Calculated properties

## Rb$_2$PO$_3$ [#12]
r2SCAN results
nearest neighbours (P–O): 1.54 Å
nearest neighbours (Rb–O): 2.82 Å